{"compound": "Cd5S2SeTe2", "space_group": "Cm", "method": "DFT-r2SCAN", "formation energy [eV per atom]": -0.69}
{"compound": "SiBiTe3", "system": "sheet", "method": "DFT-r2SCAN", "ionization energy [eV]": 5.55}
{"compound": "Hf4NbC2N3", "space_group": "#8", "system": "(010)-oriented surface, 4.5 Å slab", "method": "HSE12s", "work function [eV]": 2.46}
{"compound": "Ca2Pd6Sb3", "space_group": "P-62m", "system": "(10-10) surface, 19.7 Å film", "method": "DFT-r2SCAN", "mean distance to the nearest neighbour [Å]": 2.666, "distance between the film's outermost nuclei [Å]": 18.77, "shortest distance between two atoms [Å]": 2.513}